Simulation summary

SrPtIn (001) [P2_13], 10.5-Å-thick slab by DFT (r2SCAN) → electronic density of states near the Fermi level (within about 0.2 eV) 0.477 states/eV per atom
W2Ru3Co3 [P-6m2], neutral Co vacancy, supercell size: 24 atoms, reference: pure elements by DFT (LDA) (remark: doubtful: it includes the strain energy of another functional's geometry) → ΔEf 2.8 eV
johachidolite CaAlB3O7, neutral B vacancy (site 1 of 2), 48 atoms per supercell by PBEsol+SOC → net magnetic moment of the simulation cell (spin only) 2.999 μB, largest on-site spin moment 0.493 μB, maximum absolute m_orb over all atomic sites 0.003 μB
CrB-type niobium monoboride (100), 8.2-Å-thick slab by DFT (r2SCAN) → mean NN distance 2.073 Å, slab thickness between the outermost nuclei 6.419 Å, min. internuclear distance 1.779 Å
NbMo15 [Pm-3m], neutral Nb-on-Mo antisite (site 4 of 4), 32-atom cell, Nb-rich growth conditions by PET-MAD-S 1.6 (machine-learned potential) → ΔEf -0.2 eV
NbCu2Zn3 (110) [P4/mmm], 6.0-Å-thick slab by DFT (r2SCAN) → surface energy per unit area 1.7 J/m²
thortveitite-type indium digermanate, Ru-for-In substitution, 1 out of 6 by HISS → calculated electronic gap between occupied and empty levels 3.155 eV, net magnetic moment of the simulation cell (spin only) 1 μB, largest on-site spin moment 0.754 μB
BaPt2InSn (010) [P2_1/m], 4.7-Å-thick slab by r²SCAN+SOC → electronic density of states near the Fermi level (within about 0.2 eV) 0.465 states/eV per atom
dicesium uranium hexabromide [Fm-3m] by MGGAC → largest on-site spin moment 2.122 μB
fluorite-type PtSn2 (110) [Fm-3m], 9.1-Å-thick slab by DFT (r2SCAN) → electronic density of states near the Fermi level (within about 0.2 eV) 0.298 states/eV per atom
Ti5MoCu2 [I4/mmm] by DFT (PBEsol) → lowest optical-branch frequency at the BZ center (negative for an imaginary mode) 55.97 cm⁻¹
Bi2Sb2Se3Te3, As substituting for Se (3-fold site) in a sheet, 1 in 6 by PET-OMat-S (machine-learned potential) → ΔE_sub 1.0 eV
Re2SSe2Te [P-1], sheet, 1 layer by rev-vdW-DF2 (remark: doubtful: it includes the strain energy of another functional's geometry) → formation energy from the elements -0.3 eV atom⁻¹
MnFe3 [I4/mmm] by DFT (PBEsol) (remark: doubtful) → electronic density of states near the Fermi level (within about 0.2 eV) 0.966 states/eV per atom, average Fermi velocity 2.903 10⁵ m/s, spin polarization P close to the Fermi level -32.90 %, arithmetic mean of the Voigt and Reuss shear moduli 163.5 GPa, Young's modulus (Voigt–Reuss–Hill average) 397.0 GPa, second-order elastic constant C11 372.4 GPa
Zr3Mn2Au (110) [P4/mmm], 6.7-Å-thick slab by PBEsol+DMFT → maximum dynamically screened moment of a d shell in the paramagnetic state 1.669 μB, largest instantaneous d-shell magnetic moment 2.516 μB, quasiparticle mass renormalisation 2.257
InBP2 [R3m], Ga-for-In substitution (site 2 of 2), 1 out of 8 by DFT (r2SCAN) → electronic density of states near the Fermi level (within about 0.4 eV) 0.052 states/eV per atom
MgGeP2 [I-42d], Rh substituting for Ge, 1 in 8 by hybrid DFT (HSE06) → calculated electronic gap between occupied and empty levels 0.000 eV, net magnetic moment of the simulation cell (spin only) 1 μB, largest on-site spin moment 0.371 μB
Ca3Zn2Ge4 [C2/m] by DFT (PBEsol) (remark: without LO-TO splitting) → highest Γ-point phonon frequency 238 cm⁻¹
Ti3GeO8 [P2], neutral Ge-on-Ti antisite (site 3 of 3), 24-atom cell by SCAN → calculated largest eigenvalue gap in the neighborhood of the Fermi level 2.573 eV, calculated electronic gap between occupied and empty levels 2.573 eV
V2Cr2GaSe8 [Imm2] by DFT (r2SCAN) → a-axis lattice constant 7.309 Å, lattice parameter b 7.366 Å, c 10.36 Å, ρ 5.405 g/cm3, mean NN distance 2.440 Å, min. internuclear distance 2.421 Å
Ti2Ni3Cu3 [R32], neutral B interstitial, 32 atoms per supercell by DFT (r2SCAN) → electronic density of states near the Fermi level (within about 0.4 eV) 0.428 states/eV per atom
Au4Cu4Sn (001) [I4/m], 8.7-Å-thick slab by DFT (PBEsol) → surface energy per unit area 1.0 J/m²
MgAgSn [I4/mmm] by mBEEF → electronic density of states near the Fermi level (within about 0.4 eV) 0.355 states/eV per atom
dinickel boride (001) [Pnma], 6.2-Å-thick slab by hybrid DFT (HSE06) → workfunction 4.8 eV